Task: estimate the HSE06 result for a (11-20) slab of hexagonal ordered Sn0.5Si0.5C (P63mc, No. 186) (8.4 Å slab).
Answer: computed band gap 1.10 eV